Computed values

## bare W(110), reaction [C3H4F3S]* + Hf(NMe2)4 → NMe2* + [C3H4F3S]Hf(NMe2)3 (Hf(NMe2)4 = tetrakis(dimethylamido)hafnium) at a full inhibitor layer of CF3C2H4SH (bound by CF3C2H4SH → C3H4SF3* + ½ H2; 6.1 per nm²), 1.48 nm² cell, gas at 10 Pa
transition-state theory on rev-vdW-DF2//r2SCAN+rVV10 results
remark: not checked against measurements; an inhibitor lifts off the surface, over an unknown barrier; from a constrained structure, not a true saddle; with estimated vibrations
log10[k(250 °C)/s⁻¹] for the adsorbed precursor state reacting: -87.2

## clean Cu(111), reaction Ru(EtCp)2 → C14H17Ru* + H* (by C-H scission; Ru(EtCp)2 = bis(ethylcyclopentadienyl)ruthenium) at a full inhibitor layer of butyltrihydroxysilane (bound by Si(nBu)(OH)3 → SiC4H11O3* + ½ H2; 5.4 per nm²), simulation cell cross-section 1.48 nm²
rev-vdW-DF2//r2SCAN+rVV10 results
remark: not checked against measurements; a surface atom is drawn up, over an unknown barrier; from a constrained structure, not a true saddle; the reference layer relaxed to a lower form
saddle-point energy relative to the isolated reactants: 3.49 eV
barrier height measured from the adsorbed state: 3.94 eV
ΔETS, inhibited minus uninhibited surface, each at its best site: 3.15 eV

## clean Ru(0001), bis(ethylcyclopentadienyl)ruthenium adsorbed on a full inhibitor layer of (tert-butyl)(dimethylamino)dimethylsilane (bound by SiMe2(tBu)(NMe2) → SiC8H20N* + ½ H2; 1.9 per nm²), less one molecule per cell,, 1.57 nm² supercell, gas pressure 10 Pa
transition-state theory on r2SCAN+rVV10 results
remark: not checked against measurements; the inhibitors move aside, over an unknown barrier; with estimated vibrations
log₁₀ of the equilibrium fractional surface coverage of the undissociated molecule at 250 °C, reactions excluded: 0.0

## amorphous MoO3 with 4.1 OH per nm² (a model of molybdenum's native oxide), carrying the product of O-H* + Mo(NtBu)2(NMe2)2 → O-Mo(NtBu)2(NMe2)* + HNMe2, reaction Mo(NtBu)2(NMe2)* + H2 → MoH(NtBu)2* + HNMe2, simulation cell cross-section 1.46 nm²
HSE06-D3(BJ)//r2SCAN+rVV10 results
remark: not checked against measurements; one patch of a glass that a learned potential made
ΔE_rxn (separated reactants → separated products): 0.58 eV

## amorphous HfO2 with 6.7 OH/nm², reaction [C8H17S]* + HfCp(NMe2)3 → NMe2* + [C8H17S]Hf(C5H5)(NMe2)2 (HfCp(NMe2)3 = (cyclopentadienyl)tris(dimethylamido)hafnium) at a full inhibitor layer of 1-octanethiol (bound by OctSH + OH* → C8H17S* + H2O; 4.2 per nm²), less one molecule per cell,, 1.19 nm² supercell, gas pressure 10 Pa
transition-state theory on optB88-vdW//r2SCAN+rVV10 results
remark: not checked against measurements; one patch of a glass that a learned potential made; the separated products may be too high; with estimated vibrations
log10 of the rate coefficient for desorption of the gaseous product in s⁻¹ at 250 °C: 10.9

## clean Mo(110), MoCl5 adsorbed on a full inhibitor layer of benzoic acid (bound by PhCOOH → C7H5O2* + ½ H2; 2.0 per nm²), less one molecule per cell,, 1.54 nm² supercell, gas pressure 10 Pa
transition-state theory on optB88-vdW//r2SCAN+rVV10 results
remark: not checked against measurements; the adsorbed precursor has a lower state, perhaps behind a barrier; with estimated vibrations
log₁₀ of the equilibrium fractional surface coverage of the undissociated molecule at 400 °C, reactions excluded: 0.0

## θ-TaN(0001), with a full layer of NH in the places of the next N, reaction N-H* + MoF6 → N-MoF5* + HF, 0.89 nm² cell
optB88-vdW//r2SCAN+rVV10 results
remark: not checked against measurements; its electronic state is in doubt
reaction energy to the adsorbed products, relative to the separated reactants: -1.08 eV
ΔE_rxn (separated reactants → separated products): -0.95 eV
product desorption energy: 0.13 eV

## Si(100)-(2×1):NH2,H (one pair per dimer, NH2 confined to one side of the dimer row), reaction N-H* + MoCl5 → N-MoCl4* + HCl, simulation cell cross-section 1.18 nm²
HSE06-D3(BJ)//r2SCAN+rVV10 results
remark: r2SCAN+rVV10 missed its lab check on barriers; a higher saddle may lie on the way; the saddle covers only part of the step; the saddle may be that of another motion
saddle-point energy relative to the isolated reactants: -1.32 eV

## clean Co(0001), dicarbonyl(cyclopentadienyl)cobalt adsorbed, 0.84 nm² supercell, gas pressure 10 Pa
transition-state theory on r2SCAN+rVV10 results
log₁₀ of the equilibrium fractional surface coverage of the undissociated molecule at 250 °C, reactions excluded: 0.0

## amorphous SiO2 with 4.1 OH/nm², dicarbonyl(cyclopentadienyl)cobalt adsorbed on a full inhibitor layer of (dimethylamino)trimethylsilane (bound by SiMe3(NMe2) + H* → SiC3H9* + C2H7N; 2.8 per nm²), less one molecule per cell,, simulation cell cross-section 1.45 nm²
ωB97M-V//r2SCAN+rVV10 results
remark: not checked against measurements; one patch of a glass that a learned potential made; the slab has a lower form
molecular adsorption energy, E(surface + molecule) − E(surface) − E(molecule): -0.69 eV

## clean TiN(100) surface, inhibitor layer of phenylphosphonic acid (bound by PhPO3H2 → PC6H6O3* + ½ H2), simulation cell cross-section 1.78 nm²
rev-vdW-DF2//r2SCAN+rVV10 results
remark: r2SCAN+rVV10 missed its lab check on layers' densities and losses; its electronic state is in doubt
saturated surface coverage, with filling stopped when sites run out or the energy gain per further molecule is more than 2.0 eV below that of the first: 4.5 molecules per nm²

## hydroxylated hexagonal La2O3(0001) slab with a surface OH concentration of 10.0 nm⁻², reaction MoCl5 → MoCl4* + Cl* at a full inhibitor layer of butanethiol (bound by BuSH + OH* → C4H9S* + H2O; 5.8 per nm²), 1.20 nm² supercell, gas pressure 10 Pa
transition-state theory on r2SCAN+rVV10 results
remark: not checked against measurements; a structure isn't fully relaxed; a surface atom is drawn up, over an unknown barrier; from a constrained structure, not a true saddle; the slab has a lower form; the surface has many forms, and lower ones may exist; with estimated vibrations
log10[k(400 °C)/s⁻¹] for the adsorbed precursor state reacting: -16.2

## H/Si0.5Ge0.5(100)-(2×1) (two H per dimer, one on each atom), (tert-butyl)phosphine adsorbed, simulation cell cross-section 1.22 nm²
r2SCAN+rVV10 results
remark: one random arrangement of the alloy
shortest phosphorus–hydrogen distance, from the molecule to the surface: 2.96 Å

## w-CoO(0001) with a bridging OH density of 5.7 × 10¹⁴ cm⁻² (Co native oxide model), reaction C2H5O* + H2O → EtOH + OH* at a full inhibitor layer of ethanol (bound by EtOH + OH* → C2H5O* + H2O; 5.7 per nm²), 1.40 nm² supercell, gas pressure 10 Pa
transition-state theory on HSE06-D3(BJ)//r2SCAN+rVV10 results
remark: r2SCAN+rVV10 missed its lab check on layers' densities and losses; includes a rearrangement of the surface; the reference surface relaxed to a lower form
Arrhenius Ea of the reaction from the adsorbed state at 250 °C: 0.60 eV
log10[k(250 °C)/s⁻¹] for the adsorbed precursor state reacting: 7.7

## amorphous Si3N4 with 4.3 NH2 and 4.3 NH per nm², carrying the product of N-H* + Ru(EtCp)(NC4H4) → N-Ru(EtCp)* + pyrrole, reaction Ru(EtCp)* + H2 → RuH* + EtCpH, 1.16 nm² supercell, gas pressure 10 Pa
transition-state theory on ωB97M-V//r2SCAN+rVV10 results
remark: not checked against measurements; a lower path may exist; its edge-sharing tetrahedra may be unusually reactive; one patch of a glass that a learned potential made; the precursor's own reaction is doubtful; the product can fall back, so it assumes a further step that takes 1 s; the saddle covers only part of the step; the slab has a lower form; with estimated vibrations
base-10 logarithm of the per-site net rate in s⁻¹ at 150 °C, assuming no competing reactions: -20.5
base-10 logarithm of the per-site net rate in s⁻¹ at 250 °C, assuming no competing reactions: -18.8
base-10 logarithm of the per-site net rate in s⁻¹ at 350 °C, assuming no competing reactions: -16.1
base-10 logarithm of the per-site net rate in s⁻¹ at 450 °C, assuming no competing reactions: -12.8

## clean CoSi2(111) terminated by a Si-Co-Si trilayer, reaction [C4H9S]* + HfCl4 → Cl* + [C4H9S]HfCl3 at a full inhibitor layer of butanethiol (bound by BuSH → C4H9S* + H*; 3.6 per nm²), less one molecule per cell,, simulation cell cross-section 1.10 nm²
rev-vdW-DF2//r2SCAN+rVV10 results
remark: not checked against measurements
saddle-point energy relative to the isolated reactants: -0.14 eV
barrier height measured from the adsorbed state: 0.43 eV
reaction energy to the adsorbed products, relative to the separated reactants: -0.21 eV
ΔE_rxn (separated reactants → separated products): 1.12 eV

## hydroxylated wurtzite ZnO(0001), with 5.6 bridging OH per nm², reaction Mo(CO)6 → Mo(CO)5* + CO, 1.08 nm² cell
optB88-vdW//r2SCAN+rVV10 results
remark: not checked against measurements; the polar slab has an unscreened field
reaction energy to the adsorbed products, relative to the separated reactants: -0.49 eV
ΔE_rxn (separated reactants → separated products): -0.19 eV
product desorption energy: 0.30 eV

## 4H-SiC(0001) with 1 ML of H (one atop each surface Si), (1-ethyl-1,4-cyclohexadiene)(ethylbenzene)ruthenium adsorbed, 0.98 nm² supercell, gas pressure 10 Pa
transition-state theory on HSE06-D3(BJ)//r2SCAN+rVV10 results
remark: not checked against measurements; crowded by its periodic images; on the hexagonally stacked one of this polytype's two terraces
log₁₀ of the equilibrium fractional surface coverage of the undissociated molecule at 250 °C, reactions excluded: -5.7

## amorphous Al2O3 with 7.2 OH/nm², reaction O-[C3H9Si]* + ZnEt2 → O-ZnEt* + [C3H9Si]Et (ZnEt2 = diethylzinc) at a full inhibitor layer of (dimethylamino)trimethylsilane (bound by SiMe3(NMe2) + H* → SiC3H9* + C2H7N; 2.7 per nm²), less one molecule per cell,, 1.11 nm² supercell, gas pressure 10 Pa
transition-state theory on optB88-vdW//r2SCAN+rVV10 results
remark: not checked against measurements; one patch of a glass that a learned potential made; the slab has a lower form; with estimated vibrations
log10[k(250 °C)/s⁻¹] for the adsorbed precursor state reacting: -10.8

## bare Ru(0001) versus amorphous Si3N4 with surface densities of 4.3 nm⁻² NH2 and 4.3 nm⁻² NH, initial uptake of bis(hexafluoroacetylacetonato)copper with no inhibitor, precursor pressure at the surface 10 Pa
transition-state theory on rev-vdW-DF2//r2SCAN+rVV10 (no better than guessing on published processes) results
remark: this method missed its lab check on sticking probabilities; first steps on ideal surfaces, not a film's selectivity; one patch of a glass that a learned potential made; the slab has a lower form; this approach missed its lab check on selectivity; uptake on Ru(0001) may be too high; uptake on Si3N4 may be too low
log10 uptake rate on Ru(0001) minus log10 uptake rate on Si3N4 at 250 °C: 4.8
log10 uptake rate on Ru(0001) minus log10 uptake rate on Si3N4 at 350 °C: 5.0